Computed values

the bismuth nickel oxide Bi12NiO20 (space group C2) was studied in r2SCAN+U, where its field gradient Vzz (Ni) equals -4.21 ×10²¹ V/m², its field gradient's asymmetry (Ni) equals 0.79, its quadrupole coupling size (Ni) equals 16.5 MHz and its highest NQR line (Ni) equals 9.07 MHz.
the Y-Hf-In compound YHf2In4 (space group I4/mmm) was studied in r2SCAN, where its field gradient Vzz (In) equals -13.1 ×10²¹ V/m², its field gradient's asymmetry (In) equals 0.02, its quadrupole coupling size (In) equals 244 MHz and its highest NQR line (In) equals 40.6 MHz.
MgFeRhO4 (space group P4122) was studied in r2SCAN+U, where its field gradient Vzz (Mg) equals 0.167 ×10²¹ V/m², its field gradient's asymmetry (Mg) equals 0.90, its quadrupole coupling size (Mg) equals 0.806 MHz, its highest NQR line (Mg) equals 0.216 MHz, its field gradient Vzz (Fe) equals -0.36 ×10²¹ V/m² and its field gradient's asymmetry (Fe) equals 0.74.
the Hf-Zr-In compound HfZr2In (space group P4/mmm) was studied in r2SCAN, where its field gradient Vzz (Hf) equals -8.59 ×10²¹ V/m², its field gradient's asymmetry (Hf) equals 0.00, its quadrupole coupling size (Hf) equals 700 MHz, its highest NQR line (Hf) equals 150 MHz, its field gradient Vzz (Zr) equals 1.40 ×10²¹ V/m² and its field gradient's asymmetry (Zr) equals 0.00.
Within r2SCAN, cubic perovskite rubidium lead trifluoride is found to have a field gradient Vzz (Rb) of 0.00 ×10²¹ V/m², a field gradient Vzz (Pb) of 0.00 ×10²¹ V/m², a field gradient Vzz (F) of 3.27 ×10²¹ V/m² and a field gradient's asymmetry (F) of 0.00.
K4SrP2S8 (space group Ibam) was studied in r2SCAN+rVV10, where its field gradient Vzz (Sr) equals 1.59 ×10²¹ V/m², its field gradient's asymmetry (Sr) equals 0.28, its quadrupole coupling size (Sr) equals 11.7 MHz, its highest NQR line (Sr) equals 1.94 MHz, its field gradient Vzz (P) equals 1.32 ×10²¹ V/m² and its field gradient's asymmetry (P) equals 0.46.
the manganese cobalt silicide MnCoSi (space group P-62m) was studied in r2SCAN, where its field gradient Vzz (Mn) equals -1.21 ×10²¹ V/m², its field gradient's asymmetry (Mn) equals 0.08, its quadrupole coupling size (Mn) equals 9.66 MHz, its highest NQR line (Mn) equals 2.89 MHz, its field gradient Vzz (Co) equals 1.89 ×10²¹ V/m² and its field gradient's asymmetry (Co) equals 0.84.
the Cr-Mn-Co compound CrMn2Co3 (space group Cmmm) was studied in r2SCAN, where its field gradient Vzz (Cr) equals 0.39 ×10²¹ V/m², its field gradient's asymmetry (Cr) equals 0.87, its quadrupole coupling size (Cr) equals 1.43 MHz and its highest NQR line (Cr) equals 0.800 MHz.
Within r2SCAN, the Ta-Rh-Cu compound TaRh2Cu (space group P4/mmm) is found to have a field gradient Vzz (Cu) of -3.07 ×10²¹ V/m², a field gradient's asymmetry (Cu) of 0.00, a quadrupole coupling size (Cu) of 16.4 MHz and a highest NQR line (Cu) of 8.18 MHz.
Within r2SCAN, the Pd-Nb-In compound Pd2NbIn (space group P4/mmm) is found to have a field gradient Vzz (Pd) of 2.86 ×10²¹ V/m², a field gradient's asymmetry (Pd) of 0.00, a quadrupole coupling size (Pd) of 45.6 MHz, a highest NQR line (Pd) of 13.7 MHz, a field gradient Vzz (Nb) of 0.01 ×10²¹ V/m² and a field gradient Vzz (In) of -2.85 ×10²¹ V/m².
the rubidium potassium chromium bromide Rb2KCrBr6 (space group P2_1/c) was studied in r2SCAN+U+rVV10, where its field gradient Vzz (Rb) equals -1.83 ×10²¹ V/m², its field gradient's asymmetry (Rb) equals 0.28, its quadrupole coupling size (Rb) equals 5.92 MHz, its highest NQR line (Rb) equals 3.00 MHz, its field gradient Vzz (K) equals -0.29 ×10²¹ V/m² and its field gradient's asymmetry (K) equals 0.79.
the V-W-Cr compound VWCr (space group Cmcm) was studied in r2SCAN, where its field gradient Vzz (Cr) equals -0.24 ×10²¹ V/m², its field gradient's asymmetry (Cr) equals 0.02, its quadrupole coupling size (Cr) equals 0.856 MHz and its highest NQR line (Cr) equals 0.428 MHz.